Si2 on the Al-terminated (110) surface of Al3Ti by rev-vdW-DF2 -> sum of net atomic Bader charges over the adsorbate -2.38 e, ΔΦ (after minus before adsorption) at one adsorbate per 1.4 nm² 0.25 eV, largest harmonic frequency of the adsorbed species 297 cm-1
InGaZnO4 quenched into the amorphous state at 3 K ps⁻¹, O atom (bonded to 1 In and 2 Ga; 3.07 Å from the defect) at an O vacancy holding one H (charge +1; as H on metal; the missing O was bonded to 1 Ga and 2 Zn; nearest metals Ga at 1.5 Å, Zn at 2.0 Å, Zn at 2.6 Å, Ga at 2.9 Å and Ga at 2.9 Å) by LAK on r2SCAN geometries (remark: such values missed their lab check; a learned potential made the glass; includes a lasting rearrangement of the glass) -> C_Q(¹⁷O) 5.48 MHz
ordered Hf0.5Zr0.5O2 in Pc, No. 7, O self-interstitial, polar orthorhombic phase, Hf and Zr in alternate (001) planes, charge -2, atom: O with 3 Zr at 2.09 to 2.85 Å, 1 Hf at 2.10 Å and 6 O at 2.30 to 2.70 Å, part of the defect by PBEsol ΔSCF on r2SCAN geometries (remark: such values missed their lab check) -> O 1s core-level binding energy shift relative to the average over O sites in the perfect crystal -1.06 eV
Cl-transfer step from adsorbed SiClCH3 to the Co(0001) surface, SiClCH3* → SiCH3* + Cl* by optB88-vdW//rev-vdW-DF2 (remark: not checked against measurements) -> ΔE of reaction with adsorbates at infinite separation -0.50 eV
CsCl-type LuMg, r2SCAN structure by LAK -> areal ballistic conductance for transport normal to the (001) plane 0.621 ×10¹⁵ S/m², areal ballistic conductance for transport normal to the (110) plane 0.675 ×10¹⁵ S/m², areal ballistic conductance for transport normal to the (111) plane 0.662 ×10¹⁵ S/m²
(109)[010] symmetric tilt grain boundary in C11b MoSi2 by DFT-r2SCAN -> shortest Mo–Mo interatomic distance 3.09 Å, d_min(Mo-Si) 2.34 Å, shortest Si–Si interatomic distance 2.28 Å
a-SiO2 with a surface OH coverage of 4.1 per nm², HfCl4 adsorbed on a full inhibitor layer of trimethoxy(phenyl)silane (bound by SiPh(OMe)3 + H* → SiC8H11O2* + CH4O; 2.1 per nm²), less one molecule per cell,, 1.45 nm² cell by r2SCAN+rVV10 (remark: not checked against measurements; one patch of a glass that a learned potential made; the reference layer relaxed to a lower form; the slab has a lower form) -> energy change on adsorption of the intact molecule (negative if bound) -1.35 eV
the reaction CH3CHCCCH2* → CH3CCCCH2* + H* on Ru/Si-terminated CsCl-type RuSi(110) by rev-vdW-DF2 (remark: not checked against measurements) -> ΔE of reaction with adsorbates at infinite separation 0.89 eV
Si at the Σ13 (510)[001] symmetric tilt grain boundary in bcc Mo, interstitial, 1.32 solute atoms per nm² by DFT-r2SCAN -> d_min(Si-Mo) 2.48 Å, Q_Bader of solute Si -0.73 e, additional expansion perpendicular to the boundary plane vs. the clean boundary 0.15 Å
SiO2 on Si(001) under 1.5% biaxial compression, O atom (bonded to 3 Si at 1.76 to 1.86 Å; 2.6 Å from the defect's centre; 1.6 Å into the Si from the interface) at interstitial H (charge +1; 0.5 Å into the amorphous SiO2 from the interface) in a stack by HSE06 ΔSCF (remark: atoms' shifts narrowly missed their lab check; one small model of the interface; includes a wider rearrangement of the stack; includes this model's interface dipole) -> O 1s XPS peak shift toward higher binding energy from the average position inside the amorphous SiO2 before the defect is introduced 0.61 eV
beta-Si3N4 in P63/m, interstitial N, net spin 0 μB at charge -1 and 1 μB at charge -2, in a metastable form at charge -1 by HISS (remark: one charge is never the lowest (negative U); such barriers missed their lab check, and real ones can be far lower) -> classical hole capture barrier at charge -2 from the configuration coordinate diagram 2.06 eV
reaction Ru(EtCp)2* + O* → Ru(cyclo[C(CHCH3)CHCHCHCH])(EtCp)* + OH* on Ru(10-11) by rev-vdW-DF2 (remark: this method puts whole depositions too far uphill) -> ΔE of reaction with adsorbates at infinite separation -2.36 eV